First-principles data

Li2MgTl (Fm-3m), r2SCAN structure by PBEsol + Boltzmann transport with a constant mean free path (remark: not checked against measurements) => transverse orbital magnetoresistance Δρ/ρ (averaged over three axes, with field times mean free path at 100 T nm) 0.66 %, transverse orbital magnetoresistance Δρ/ρ (averaged over three axes, with field times mean free path at 1000 T nm) 28 %, longitudinal orbital magnetoresistance Δρ/ρ (averaged over three axes, with field times mean free path at 100 T nm) 0.41 %, longitudinal orbital magnetoresistance Δρ/ρ (averaged over three axes, with field times mean free path at 1000 T nm) 15 %
h-zirconium ruthenium phosphide, r2SCAN structure by PBEsol + Boltzmann transport with a constant mean free path (remark: not checked against measurements) => transverse orbital magnetoresistance Δρ/ρ (averaged over three axes, with field times mean free path at 100 T nm) 2.7 %, transverse orbital magnetoresistance Δρ/ρ (averaged over three axes, with field times mean free path at 1000 T nm) 63 %, longitudinal orbital magnetoresistance Δρ/ρ (averaged over three axes, with field times mean free path at 100 T nm) 1.3 %, longitudinal orbital magnetoresistance Δρ/ρ (averaged over three axes, with field times mean free path at 1000 T nm) 27 %
C15 Laves phase Pt2Ba, r2SCAN structure by LAK + Boltzmann transport with a constant mean free path (remark: not checked against measurements) => transverse orbital magnetoresistance Δρ/ρ (averaged over three axes, with field times mean free path at 100 T nm) 1.9 %, transverse orbital magnetoresistance Δρ/ρ (averaged over three axes, with field times mean free path at 1000 T nm) 94 %, longitudinal orbital magnetoresistance Δρ/ρ (averaged over three axes, with field times mean free path at 100 T nm) 0.79 %, longitudinal orbital magnetoresistance Δρ/ρ (averaged over three axes, with field times mean free path at 1000 T nm) 24 %
Pb5Ba3 (Cmcm), r2SCAN structure, axes b < a < c by r²SCAN with spin–orbit coupling + Boltzmann transport with a constant mean free path (remark: not checked against measurements) => transverse orbital magnetoresistance Δρ/ρ (averaged over three axes, with field times mean free path at 100 T nm) 3.0 %, transverse orbital magnetoresistance Δρ/ρ (averaged over three axes, with field times mean free path at 1000 T nm) 92 %, longitudinal orbital magnetoresistance Δρ/ρ (averaged over three axes, with field times mean free path at 100 T nm) 1.2 %, longitudinal orbital magnetoresistance Δρ/ρ (averaged over three axes, with field times mean free path at 1000 T nm) 25 %
NiGe2 (Cmce), r2SCAN structure, axes c < b < a by r²SCAN with spin–orbit coupling + Boltzmann transport with a constant mean free path (remark: not checked against measurements) => transverse orbital magnetoresistance Δρ/ρ (averaged over three axes, with field times mean free path at 100 T nm) 2.5 %, transverse orbital magnetoresistance Δρ/ρ (averaged over three axes, with field times mean free path at 1000 T nm) 57 %, longitudinal orbital magnetoresistance Δρ/ρ (averaged over three axes, with field times mean free path at 100 T nm) 0.82 %, longitudinal orbital magnetoresistance Δρ/ρ (averaged over three axes, with field times mean free path at 1000 T nm) 15 %
Heusler InAu2Sc, r2SCAN structure by PBEsol + Boltzmann transport with a constant mean free path (remark: not checked against measurements) => transverse orbital magnetoresistance Δρ/ρ (averaged over three axes, with field times mean free path at 100 T nm) 1.5 %, transverse orbital magnetoresistance Δρ/ρ (averaged over three axes, with field times mean free path at 1000 T nm) 43 %, longitudinal orbital magnetoresistance Δρ/ρ (averaged over three axes, with field times mean free path at 100 T nm) 1.0 %, longitudinal orbital magnetoresistance Δρ/ρ (averaged over three axes, with field times mean free path at 1000 T nm) 14 %
LaIn3 (Pm-3m), r2SCAN structure by HSE06 + Boltzmann transport with a constant mean free path (remark: not checked against measurements) => transverse orbital magnetoresistance Δρ/ρ (averaged over three axes, with field times mean free path at 100 T nm) 2.0 %, transverse orbital magnetoresistance Δρ/ρ (averaged over three axes, with field times mean free path at 1000 T nm) 42 %, longitudinal orbital magnetoresistance Δρ/ρ (averaged over three axes, with field times mean free path at 100 T nm) 1.5 %, longitudinal orbital magnetoresistance Δρ/ρ (averaged over three axes, with field times mean free path at 1000 T nm) 25 %
Al2Pt3Sr (P6/mmm), r2SCAN structure by PBEsol + Boltzmann transport with a constant mean free path (remark: not checked against measurements) => transverse orbital magnetoresistance Δρ/ρ (averaged over three axes, with field times mean free path at 100 T nm) 2.7 %, transverse orbital magnetoresistance Δρ/ρ (averaged over three axes, with field times mean free path at 1000 T nm) 61 %, longitudinal orbital magnetoresistance Δρ/ρ (averaged over three axes, with field times mean free path at 100 T nm) 1.3 %, longitudinal orbital magnetoresistance Δρ/ρ (averaged over three axes, with field times mean free path at 1000 T nm) 25 %